DFT results

a freestanding Hf$_{0.5}$Zr$_{0.5}$O$_{2}$ membrane with (111) faces and 5 cation layers, derived from the polar oIII polymorph (Pca2_1) (P ∥ c, alt. Hf/Zr planes, F⁻ ads. on (+) face, O swapped for F on (−) face, 2 each per 45 Å²) was studied in r2SCAN+rVV10 (remark: not checked against measurements), where its deviation of the cation interplanar spacing d_3,4 from its bulk value (planes indexed from the surface with positive polarization charge) equals -2.4 % and its deviation of the cation interplanar spacing d_4,5 from its bulk value (planes indexed from the surface with positive polarization charge) equals -0.6 %.